Al4Mo3B2 [P2/c, #13] | r2SCAN (remark: the magnetic order is undecided) | max. atomic moment: 0.14 μ_B | saturation magnetization: 0.01 T | absolute DOS spin polarization at E_F: 6 % | energy gain of the FM state over the most stable alternative spin configuration: 2 meV per magnetic atom
CoS2 [Pnnm], (101) surface | r2SCAN+rVV10 | vacuum work function: 4.85 eV